According to r2SCAN+U, a random alloy of La2NiPt0.5Mn0.5O6 (P21/c) has a mixing energy of 5.4 meV/atom, an interaction parameter of 0.215 eV per shared site, a net spin moment of 0.35 μB/atom, a density of 7.65 g/cm³ and a volume above Vegard's law of 0.2 %.